Computed values

Within r²SCAN, a pair made of antisite carbon on the silicon sublattice and a silicon vacancy defect in 4H-SiC (4H polytype, charge -1, Cs symmetry, local vibrational mode: the 2nd highest of 3, in a phonon gap) (remark: the ground state's spin is unsure) is found to have a proportion of the vibrational mode's kinetic energy localised on the carbon neighbour with the greater share among the 2 at 1.68 Å from the defect's carbon of 0.40, a fractional contribution of the defect's carbon atom to the kinetic energy of the mode of 0.17, a kinetic energy distribution (KED) fraction of the mode for C at 1.68 Å from the defect C (lower-share atom of 2) of 0.17 and a squared amplitude of the mode's normalized mass-weighted eigenvector on one C atom 1.71 Å from the defect's C of 0.03.